First-principles data

CoFe14Si [Cmmm, orthorhombic] was studied in r2SCAN meta-GGA, where its E_form equals -0.09 eV/atom.
Within r2SCAN meta-GGA, the (111) surface of NiAu7 [Fm-3m] (no spin) is found to have an E_surf of 0.96 J m-2.
Within r2SCAN meta-GGA, CoMn6Ru [Cmmm, orthorhombic] is found to have a modulus of rigidity of 76 GPa and a Young modulus of 187 GPa.
Within r2SCAN meta-GGA, Sm4Co3Ga16 [P4/mmm] is found to have an E_form of -0.52 eV/atom.